Compound, System, Method, Remark, two-body interaction energy at 0.5 Å separation [eV], two-body interaction energy at 0.6 Å separation [eV], two-body interaction energy at 0.7 Å separation [eV], two-body interaction energy at 0.8 Å separation [eV], two-body interaction energy at 0.9 Å separation [eV], two-body interaction energy at 1 Å separation [eV]
"C–Au pair (neutral atoms, isolated)", "lowest electronic state found, relative to the separate atoms", scalar-relativistic Hartree-Fock, not checked against measurements, 748.6, 420.7, 239.0, 137.3, 80.45, 47.87